Calculated properties

With r²SCAN+D3(BJ), we obtain for CuSr₂ (space group No. 139) a formation energy of 0.08 eV per atom. With GGA-PBEsol, we obtain for Cu₂SiSe₃ (space group No. 44) a formation energy of -0.27 eV per atom. With GGA-PBEsol, we obtain for Ga₂Al₃N₃As₂ (space group No. 5) a formation energy of -0.57 eV per atom. Calculations on RhPdSe₃ (space group No. 148) with N12 (remark: doubtful: it includes the strain energy of another functional's geometry) yield a formation energy of -0.27 eV per atom. With HSE, we obtain for V₄Ca₃Sr₃O₁₄ (space group No. 65) (remark: doubtful: it includes the strain energy of another functional's geometry) a formation energy of -2.78 eV per atom. Calculations on Ru₄NbY₃ (space group No. 123) with GGA-PBEsol yield a formation energy of -0.27 eV per atom. With GGA-PBEsol, we obtain for TiHfB₄ (space group No. 119) a formation energy of -1.05 eV per atom. Calculations on NiPd₂Pt₂Fe₅ (space group No. 99) with r²SCAN yield a formation energy of -0.19 eV per atom. With OFR2, we obtain for SnZnRh (space group No. 216) (remark: doubtful: it includes the strain energy of another functional's geometry) a formation energy of -0.30 eV per atom. Calculations on Co2Ga3 (space group P-3m1) with HSE yield a formation energy of 0.00 eV per atom. Calculations on NbBa₂N₃ (space group No. 15) with r²SCAN yield a formation energy of -1.26 eV per atom. Calculations on Sc8Ru6CoRh (space group Cmmm) with GGA-PBEsol yield a formation energy of -0.55 eV per atom. Calculations on InWO₄ (space group No. 14) with r²SCAN+rVV10 yield a formation energy of -2.05 eV per atom. With WC, we obtain for Au₄Pt₄Zr (space group No. 139) (remark: doubtful: it includes the strain energy of another functional's geometry) a formation energy of -0.32 eV per atom. With r²SCAN, we obtain for RaBiO2I (space group Cmcm) a formation energy of -2.01 eV per atom. With r²SCAN-L, we obtain for BC2V6 (space group R-3) a formation energy of -0.44 eV per atom. Calculations on VGeSb (space group No. 129) with PET-OMat-S (machine-learned potential) yield a formation energy of -0.16 eV per atom. With OFR2, we obtain for ZnAgSr₂ (space group No. 123) (remark: doubtful: it includes the strain energy of another functional's geometry) a formation energy of -0.17 eV per atom. With GGA-PBEsol, we obtain for Cd4HgSeTe4 (space group Cm) a formation energy of -0.36 eV per atom. With SevenNet-0 (machine-learned potential), we obtain for Co₅MnV₂Ta₄ (space group No. 38) a formation energy of -0.27 eV per atom. With SevenNet-l3i5 (machine-learned potential), we obtain for Hg₂Zn₂BeTe₅ (space group No. 1) a formation energy of -0.33 eV per atom. With WC, we obtain for CuO (space group No. 87) (remark: doubtful: it includes the strain energy of another functional's geometry) a formation energy of -0.50 eV per atom. Experiment gives CuO (tenorite, C2/c) a formation enthalpy of -157.3 kJ/mol (298 K). With GGA-PBEsol, we obtain for HgZn3SSe3 (space group Cm) a formation energy of -0.57 eV per atom. With r²SCAN, we obtain for Zr2Nb2BiSb (space group Cmcm) a formation energy of -0.45 eV per atom. Calculations on BiSn₂Au (space group No. 166) with r²SCAN yield a formation energy of 0.01 eV per atom. With r²SCAN+SOC, we obtain for GaRu₃Sc₄ (space group No. 166) (remark: doubtful: it includes the strain energy of another functional's geometry) a formation energy of -0.67 eV per atom. With PET-MAD-S 1.6 (machine-learned potential), we obtain for Pd₅ZrCa₄ (space group No. 123) a formation energy of -0.69 eV per atom. Calculations on ZrVGe (space group I4/mmm) with GGA-PBEsol yield a formation energy of -0.73 eV per atom. Calculations on Ga7N2P5 (space group I-4m2) with HSE yield a formation energy of -0.34 eV per atom. Calculations on In₃YMg₂ (space group No. 65) with HSE (remark: doubtful: it includes the strain energy of another functional's geometry) yield a formation energy of -0.36 eV per atom. Calculations on IrMo₃Ta₄ (space group No. 47) with TPSS (remark: doubtful: it includes the strain energy of another functional's geometry) yield a formation energy of -0.32 eV per atom. Calculations on Ga₂Cs₂AsPO (space group No. 8) with WC yield a formation energy of -0.96 eV per atom.